Calculated properties

r2SCAN run on LaMn2Al2C (P4/mmm) finished: per-atom electron population of the occupied Al(3p) states = 2.3, centroid of the occupied Al 3p PDOS (E_F = 0) = -2.53 eV, per-atom electron population of the occupied C(2p) states = 3.3, centroid of the occupied C 2p PDOS (E_F = 0) = -3.62 eV
r2SCAN+rVV10 run on Y6GaTe3S2 (C2/m) finished: per-atom electron population of the occupied Te(5s) states = 1.6, centroid of the occupied Te 5s PDOS (E_F = 0) = -12.50 eV, per-atom electron population of the occupied Te(5p) states = 4.5, centroid of the occupied Te 5p PDOS (E_F = 0) = -4.10 eV, per-atom electron population of the occupied S(3p) states = 4.7, centroid of the occupied S 3p PDOS (E_F = 0) = -5.33 eV
r2SCAN+rVV10 run on C9H7ClN2 (P-1) finished: per-atom electron population of the occupied C(2p) states = 2.7, normalized first moment of the occupied C 2p projected density of states about the VBM = -4.59 eV, per-atom electron population of the occupied H(1s) states = 0.7, normalized first moment of the occupied H 1s projected density of states about the VBM = -4.95 eV, per-atom electron population of the occupied N(2p) states = 3.5, normalized first moment of the occupied N 2p projected density of states about the VBM = -3.50 eV
r2SCAN run on ordered Sc3PTe0.5Se1.5 (C2/m) finished: per-atom electron population of the occupied Te(5p) states = 4.6, centroid of the occupied Te 5p PDOS (E_F = 0) = -4.40 eV, per-atom electron population of the occupied Se(4p) states = 4.8, centroid of the occupied Se 4p PDOS (E_F = 0) = -4.78 eV
r2SCAN+rVV10 run on Ba2CaTe3 (Fddd) finished: per-atom electron population of the occupied Ba(5p) states = 6.0, normalized first moment of the occupied Ba 5p projected density of states about the VBM = -12.64 eV, per-atom electron population of the occupied Te(5s) states = 1.9, normalized first moment of the occupied Te 5s projected density of states about the VBM = -9.52 eV, per-atom electron population of the occupied Te(5p) states = 5.4, normalized first moment of the occupied Te 5p projected density of states about the VBM = -1.18 eV
r2SCAN run on Ta2ZnAl (Amm2) finished: per-atom electron population of the occupied Ta(5d) states = 4.2, centroid of the occupied Ta 5d PDOS (E_F = 0) = -2.08 eV, per-atom electron population of the occupied Zn(3d) states = 9.9, centroid of the occupied Zn 3d PDOS (E_F = 0) = -7.56 eV, per-atom electron population of the occupied Al(3p) states = 2.6, centroid of the occupied Al 3p PDOS (E_F = 0) = -3.40 eV
r2SCAN run on Yb4AmO(BO3)3 (Cm) finished: per-atom electron population of the occupied Yb(5d) states = 0.9, centroid of the occupied Yb 5d PDOS (E_F = 0) = -6.92 eV, per-atom electron population of the occupied Yb(4f) states = 13.7, centroid of the occupied Yb 4f PDOS (E_F = 0) = -0.51 eV, per-atom electron population of the occupied Am(6d) states = 1.0, centroid of the occupied Am 6d PDOS (E_F = 0) = -6.02 eV
r2SCAN+rVV10 run on BaPdP2 (Amm2) finished: per-atom electron population of the occupied Ba(5p) states = 6.0, centroid of the occupied Ba 5p PDOS (E_F = 0) = -13.45 eV, per-atom electron population of the occupied Pd(4d) states = 9.2, centroid of the occupied Pd 4d PDOS (E_F = 0) = -3.64 eV, per-atom electron population of the occupied P(3p) states = 4.0, centroid of the occupied P 3p PDOS (E_F = 0) = -3.64 eV